DFT results

With PBEsol on r²SCAN+rVV10 geometries, we obtain for H in place of O at the 180° domain wall on (010) in polar orthorhombic (Pca21) Hf0.5Zr0.5O2 (with the tetragonal pattern reversed and the polar layers in register, which is locally Pbca, cations ordered in planes that alternate along c, charge +1, defect at (0.25, 0.25, 0.25) of the non-polar parent's cell, 4-fold O site, one defect per 53 Å² of wall) (remark: not checked against measurements; uncorrected for its images' field, which can attract the wall) a binding energy between defect and domain wall, Eb > 0 for attraction of -0.003 eV and an absolute domain-to-domain energy difference of the defect of 0.002 eV.

With r²SCAN on r²SCAN+rVV10 geometries, we obtain for substitutional nitrogen at the O site in the 180° polarization domain wall lying on (100) in Pca2_1 Hf0.5Zr0.5O2 (with the tetragonal pattern reversed and the polar layers in register, cations ordered in planes that alternate along c, charge -1, defect at (0.25, 0.25, 0.25) of the non-polar parent's cell, 4-fold O site, one defect per 51 Å² of wall) (remark: not checked against measurements; a lower state, in which the wall leaves or distant rows reverse, isn't counted; uncorrected for its images' field, which can attract the wall) a binding energy between defect and domain wall, Eb > 0 for attraction of -0.023 eV.

With r²SCAN+rVV10, we obtain for Al on the Hf sublattice paired with a missing O atom at the 180° ferroelectric domain wall on (100) in polar orthorhombic (Pca2₁) Hf0.5Zr0.5O2 (tetragonal pattern: kept, polar layers: in register, cation order: alternating planes along c, defect charge: +1, positions in nonpolar parent cell: (0, 0, 0) and (0.25, -0.25, -0.25), O site coordination: 3, wall area per defect: 51 Å²) (remark: not checked against measurements; the wall slides freely from some places; the fixed cell favours places midway through a step; the wall is held partway through a step, so it depends on the defects' spacing; uncorrected for its images' field, which can attract the wall) a binding energy between defect and domain wall, Eb > 0 for attraction of 0.470 eV.

With PBEsol on r²SCAN+rVV10 geometries, we obtain for substitutional silicon at the Zr site in the 180° polarization domain wall lying on (100) in Pca2_1 ZrO2 (with the tetragonal pattern reversed and the polar layers in register, charge 0, defect at (0, 0, 0) of the non-polar parent's cell, one defect per 51 Å² of wall) (remark: not checked against measurements; the defect partly reverses its neighbours; the two domains differ here, though by symmetry they shouldn't; the wall slides freely from some places) a binding energy between defect and domain wall, Eb > 0 for attraction of -0.065 eV.

Calculations on an O vacancy at the 180° domain wall on (010) in polar orthorhombic (Pca2₁) HfO2 (with the tetragonal pattern kept and the polar layers in register, at -1% biaxial strain across the polar axis, charge +2, defect at (0.25, 0.25, 0.25) of the non-polar parent's cell, 4-fold O site, one defect per 53 Å² of wall) with r²SCAN on r²SCAN+rVV10 geometries (remark: not checked against measurements; the wall slides freely from some places; the wall is held partway through a step, so it depends on the defects' spacing; uncorrected for its images' field, which can attract the wall) yield a binding energy between defect and domain wall, Eb > 0 for attraction of 0.810 eV.

Calculations on Na replacing a host Li atom at the 180° domain wall lying in the (11-20) plane of ferroelectric LiNbO3 (R3c) (Y wall, q = 0, defect at rhombohedral fractional coordinates (0.25, 0.25, 0.25) of the non-polar parent, wall area per defect 82 Å²) with HSE06 on r²SCAN+rVV10 geometries (remark: not checked against measurements) yield a binding energy between defect and domain wall, Eb > 0 for attraction of 0.018 eV and an absolute domain-to-domain energy difference of the defect of 0.001 eV.

Calculations on substitutional hydrogen at the O site in the 180° polarization domain wall lying on (010) in Pca2_1 HfO2 (+1 charge state, 3-coordinated O site, defect position (0.25, 0.75, 0.25) in the nonpolar parent cell, 1 defect/53 Å² of wall, tetragonal mode changing sign across the wall with polar layers in register, local Pbca structure) with PBEsol on r²SCAN+rVV10 geometries (remark: not checked against measurements; uncorrected for its images' field, which can attract the wall) yield a binding energy between defect and domain wall, Eb > 0 for attraction of 0.001 eV and an absolute domain-to-domain energy difference of the defect of 0.000 eV.

Calculations on Fe substituting for Ti with an associated O vacancy at the (100) 180° domain wall in the tetragonal phase of BaTiO3 (with a and b clamped to SrTiO3, charge +1, defect at (0.5, 0.5, 0.5) and (0.5, 0.5, 0) of the non-polar parent's cell, one defect per 65 Å² of wall) with r²SCAN+rVV10 (remark: not checked against measurements; the defect partly reverses its neighbours; uncorrected for its images' field, which can attract the wall) yield a binding energy between defect and domain wall, Eb > 0 for attraction of 0.023 eV and an absolute domain-to-domain energy difference of the defect of 0.027 eV.

With HSE06 on r²SCAN+rVV10 geometries, we obtain for the Y_Hf–V_O complex at the head-to-tail 90° (011) domain wall in orthorhombic Pca21 Hf0.5Zr0.5O2 (a twin that exchanges b and c, by the operation (a,c,b), cations ordered in planes that alternate along a, charge +1, defect at (0, 0, 0) and (0.25, -0.25, -0.25) of the non-polar parent's cell, 3-fold O site, one defect per 75 Å² of wall) (remark: not checked against measurements; the periodic cell distorts the wall's potential step; the wall slides freely from some places; uncorrected for its images' field, which can attract the wall) a binding energy between defect and domain wall, Eb > 0 for attraction of 0.582 eV.

With r²SCAN+rVV10, we obtain for substitutional Be on the Zn site at the 180° domain wall lying in the (21-30) plane of wurtzite ZnO (kinked IDB*, kink spacing 2½ cells, migrating by kink motion, charge state 0, one defect per 89 Å² of wall) (remark: not checked against measurements) a binding energy between defect and domain wall, Eb > 0 for attraction of 0.094 eV and an absolute domain-to-domain energy difference of the defect of 0.000 eV.

With HSE06 on r²SCAN+rVV10 geometries, we obtain for La on the Hf sublattice paired with a missing O atom at the 180° ferroelectric domain wall on (100) in polar orthorhombic (Pca2₁) HfO2 (with the tetragonal pattern reversed and the polar layers in register, charge +1, defect at (0, 0, 0) and (0.25, -0.25, 0.25) of the non-polar parent's cell, 3-fold O site, one defect per 51 Å² of wall) (remark: not checked against measurements; the defect's form is only metastable; the wall slides freely from some places; uncorrected for its images' field, which can attract the wall) a binding energy between defect and domain wall, Eb > 0 for attraction of 1.602 eV.

With LDA on r²SCAN+rVV10 geometries, we obtain for substitutional fluorine at the O site in the 180° polarization domain wall lying on (010) in Pca2_1 Hf0.5Zr0.5O2 (with the tetragonal pattern reversed and the polar layers in register, which is locally Pbca, cations ordered in planes that alternate along c, charge +1, defect at (0.25, 0.25, 0.25) of the non-polar parent's cell, 4-fold O site, one defect per 53 Å² of wall) (remark: not checked against measurements; uncorrected for its images' field, which can attract the wall) a binding energy between defect and domain wall, Eb > 0 for attraction of 0.000 eV and an absolute domain-to-domain energy difference of the defect of 0.016 eV.